First-principles data

crystal & space group & method & remark & formation enthalpy [eV atom⁻¹] & experiment \\
\hline
Ba2SbNbO6 & Amm2 & MACE-MPA-0 (machine-learned potential) & doubtful: it relaxed to a cell whose proportions differ from the given one's by over 8% & -2.55 & - \\
zinc-blende GaAs & F-43m & PBEsol+D3(BJ) & - & -0.27 & formation enthalpy -17 kcal/mol (298 K) \\
GaTlPAs & Ima2, #46 & PBEsol & - & -0.05 & - \\
Ir₂FeTiB₂ & Amm2, #38 & PBE & - & -0.56 & - \\
NaK₅Se₃ & P6̄2m, #189 & SevenNet-l3i5 (machine-learned potential) & - & -0.97 & - \\
Re2SSe3 & P3m1 & rVV10 & doubtful: it includes the strain energy of another functional's geometry & -0.07 & - \\
Ti2SSeTe2 & P3m1 & PBE & doubtful: it includes the strain energy of another functional's geometry & -0.94 & - \\
Ti₂AlLiO₆ & Pmm2, #25 & LAK & doubtful: it includes the strain energy of another functional's geometry & -2.97 & - \\
ZnLi₂GeO₄ & C2/m, #12 & PBEsol & - & -1.85 & - \\
AgInOTe & P3m1, #156 & MACE-MPA-0 (machine-learned potential) & doubtful: it relaxed to a cell whose proportions differ from the given one's by over 8% & -0.49 & - \\
CdZnGeO4 & Imma & LDA & - & -1.66 & - \\
InZn₂AgSe₄ & I4̄2m, #121 & SevenNet-0 (machine-learned potential) & - & -0.56 & - \\
Zn₅Se₂Te₃ & R3m, #160 & PET-OMAD-S (machine-learned potential) & - & -0.49 & - \\
cubic MgRbF₃ & - & PBEsol & - & -3.26 & - \\
SnC & P3m1, #156 & LDA & doubtful: it includes the strain energy of another functional's geometry & 0.79 & - \\
MgSiN2 & R-3m & SevenNet-0 (machine-learned potential) & - & -0.94 & - \\
Ni₂CaAs₂ & I4/mmm, #139 & PBEsol & - & -0.69 & - \\
Sn₂In₃AuAg₂ & Pm, #6 & WC & doubtful: it includes the strain energy of another functional's geometry & -0.05 & - \\
BaSc2Si2O8 & P-3 & PBE & doubtful: it includes the strain energy of another functional's geometry & -3.13 & - \\
BeAgP & P4/nmm, #129 & PBE & - & -0.03 & - \\
Cr₂RbK₃O₈ & P3̄m1, #164 & r2SCAN & doubtful: it includes the strain energy of another functional's geometry & -2.07 & - \\
ZrHf₂Se₃Te₃ & P3m1, #156 & LDA+SOC & doubtful: it includes the strain energy of another functional's geometry & -1.07 & - \\
NiBiO₃ & R3c, #161 & revPBE & - & -0.90 & - \\
Sn₂Mn₃Sc₃ & P6̄m2, #187 & PBE & - & -0.09 & - \\